First-principles data

KC2N2I (C2/m), -1% uniaxial strain along [010]; DFT-r2SCAN; calculated lowest direct band-gap energy E_dir 5.057 eV
CdNb2O6 (No. 12), (001) biaxial strain, ε = -1.2%; DSH; calculated lowest direct band-gap energy E_dir 5.934 eV; median of the optical transition energies 10.27 eV